Computed values

crystal, case, functional, remark, result
bare W(100) surface, "one impact of a neutral 25 eV He atom, incident at 90° to the surface plane, undeflected path 0.81 and 1.67 Å from W atoms at the top and 1.5 Å below it, respectively, target temperature 0 K, depth increasing inward from the highest host atom", r2SCAN molecular dynamics, "one trajectory, not a mean", gain in potential energy (at 0.4 fs) 0.02 eV; gain in potential energy (at 2.2 fs) 0.08 eV; gain in potential energy (at 4.1 fs) 0.23 eV; gain in potential energy (at 6 fs) 1.15 eV; gain in potential energy (at 8 fs) 10.13 eV; gain in potential energy (at 10.5 fs) 6.20 eV
"Si(100)-(2×1), with one Br on each dimer atom", "one impact of a neutral 15 eV Ar atom, incident along the normal, aimed at a point 0.1 Å from the middle of the widest gap between the top atoms, on a line that passes 1.90 Å from Si 1.2 Å below the top and 0.15 Å from Si 2.5 Å below the top, slab at 0 K, depths below the host's highest atom, negative above it", r2SCAN molecular dynamics, "the total energy wasn't well conserved; one trajectory, not a mean", gain in potential energy (at 1.3 fs) -0.04 eV; gain in potential energy (at 8.9 fs) 0.01 eV; gain in potential energy (at 16.6 fs) 0.33 eV; gain in potential energy (at 24.4 fs) 1.22 eV; gain in potential energy (at 32.5 fs) 2.25 eV; gain in potential energy (at 40.8 fs) 2.20 eV